[r2SCAN+rVV10] ClF3 on θ-TaN(0001) with a full NH layer in place of the next N layer, coverage 1.12 per nm², reacted: split into F2Cl (unbound) and HF (with H from the surface, unbound), 1 Cl-F bond opened (remark: an idealized termination): shortest bond from adsorbate F to surface H = 0.99 Å, shortest hydrogen bond (N-H···F, from the surface's H to the acceptor) = 1.82 Å